At the optB88-vdW//r2SCAN+rVV10 level, H2O adsorbed on a full inhibitor layer of 2,2,6,6-tetramethyl-3,5-heptanedione (enol) (bound by Hthd + OH* → C11H19O2* + H2O; 1.7 per nm²) on OH-terminated amorphous HfO$_2$ (6.7 OH nm⁻²) (supercell area of 1.19 nm²) (remark: r2SCAN+rVV10 missed its lab check on layers' densities and losses; one patch of a glass that a learned potential made) shows a molecular adsorption energy (negative if bound) of -1.12 eV. According to transition-state theory on optB88-vdW//r2SCAN+rVV10, the reaction HfCl4 → HfCl3* + Cl* at a full inhibitor layer of (dimethylamino)dimethyl(3,3,3-trifluoropropyl)silane (bound by SiMe2(C2H4CF3)(NMe2) → SiC6H13NF3* + CH3*; 1.3 per nm²) on bare tungsten(110) (A = 1.48 nm², P = 10 Pa) (remark: not checked against measurements; the inhibitors move aside, over an unknown barrier; with estimated vibrations) has a Arrhenius activation energy of the reaction from the adsorbed state (250 °C) of 0.20 eV, a log10 of the rate constant of the reaction from the adsorbed state in s⁻¹ (250 °C) of 11.2, a log10 of the reverse rate constant in s⁻¹ (250 °C) of 11.4 and a log10 of the forward rate per site in s⁻¹, ignoring the reverse reaction (250 °C) of 4.1.